Calculations on the gas-phase reaction Ru(EtCp)(dmpd) + Si(OH)4 → Ru(OSi(OH)3)(EtCp) + Hdmpd (second reactant: a molecular model of a silanol, in a model with no Si-H; surface modeled: silica; Hdmpd: 2,4-dimethyl-1,3-pentadiene, dmpd: 2,4-dimethylpentadienyl) with ωB97X-D3(BJ) (remark: the new group bends back onto the metal, which a surface may not allow) yield a r_Ru–O (new bond in product 1) of 2.04 angstrom, a MBO of the newly formed Ru–O bond in product 1 of 0.49 and a Hirshfeld charge of Ru in the first product of 0.37 e.

Calculations on gaseous RuO2Br2⁻ (doublet, anion of: dibromodioxoruthenium) with ωB97X-D3(BJ) yield a center-to-ligand Ru-O separation of 1.695 angstrom, a center-to-ligand Ru-Br separation of 2.412 angstrom, a θ_Br-Ru-Br of 93 °, a smallest Br–Ru–O valence angle of 109 °, a ∠(Br–Ru–O)_max of 111 ° and a θ_O-Ru-O of 120 °.

Calculations on gaseous RuO2F2⁺ (doublet, cation of: difluorodioxoruthenium) with ωB97X-D3(BJ) yield a center-to-ligand Ru-O separation of 1.615 angstrom, a center-to-ligand Ru-F separation of 1.779 angstrom, a θ_F-Ru-F of 99 °, a fluorine–ruthenium–oxygen angle of 110 ° and a θ_O-Ru-O of 116 °.

With ωB97X-D3(BJ), we obtain for gaseous RuO2F2 (name: difluorodioxoruthenium) a center-to-ligand Ru-O separation of 1.635 angstrom, a center-to-ligand Ru-F separation of 1.844 angstrom, a θ_F-Ru-F of 86 °, a smallest F–Ru–O valence angle of 109 °, a ∠(F–Ru–O)_max of 110 ° and a θ_O-Ru-O of 126 °.

With ωB97X-D3(BJ), we obtain for gaseous RuOBr3⁻ (singlet, anion of: tribromooxoruthenium) a Ru-O internuclear distance of 1.628 angstrom, a center-to-ligand Ru-Br separation of 2.413 angstrom, a θ_Br-Ru-Br of 100 ° and a bromine–ruthenium–oxygen angle of 118 °.

With ωB97X-D3(BJ), we obtain for the transition state of the gas-phase oxygen transfer RuO4 + CO → RuO3 + CO2 (singlet pathway) (remark: spin-contaminated) a r(Ru–O) for the bond being broken of 1.78 angstrom, a Mayer bond order of the scissile ruthenium–oxygen bond of 1.06, a length of the forming C–O bond of 1.76 angstrom and a Mayer bond order (MBO) of the C–O bond being formed of 0.45.

Calculations on the product complex of the gas-phase oxygen transfer RuOF4 + CO → RuF4 + CO2 (singlet) with ωB97X-D3(BJ) yield a ruthenium–oxygen distance for the bond that the reaction cleaves of 2.30 angstrom, a Ru-O Mayer bond order (bond broken by the reaction) of 0.20, a C–O distance (bond formed in the reaction) of 1.17 angstrom and a MBO of the C–O bond that forms in the reaction of 1.78.

Calculations on gaseous RuO2Br2⁺ (doublet, cation of: dibromodioxoruthenium) with ωB97X-D3(BJ) yield a center-to-ligand Ru-O separation of 1.627 angstrom, a center-to-ligand Ru-Br separation of 2.285 angstrom, a θ_Br-Ru-Br of 101 °, a bromine–ruthenium–oxygen angle of 108 ° and a θ_O-Ru-O of 121 °.